[G0W0@r2SCAN] Ca₃P₂ (Pnma), start: r²SCAN: least direct gap by G0W0 from r2SCAN = 1.88 eV, excess of the least direct gap over the band gap by G0W0 from r2SCAN = 0.00 eV
[r²SCAN] IrOBr₂ (Immm): least plasma energy over polarisations = 2.04 eV, share of sunlight that a flat surface absorbs = 56 %, plasmonic quality −ε1/ε2 at 633 nm = 0.00, reflectance at 633 nm = 45 %, transmittance of daylight through a film 10 nm thick = 79 %
[r2SCAN+rVV10] inverse perovskite LiSrH₃ (Pm-3m): highest vibration at Γ, without the longitudinal shift = 1108 cm⁻¹, frequency of the strongest infrared line = 638 cm⁻¹, share of the strongest infrared line in the strength of all = 85 %, strength of the strongest infrared line = 8086 km/mol per formula unit, strength per volume of all the infrared lines = 176.33 km/mol per Å³
[GGA-PBE] CaZn₃ (P6₃/mmc): magnetic moment = 0.00 μB/atom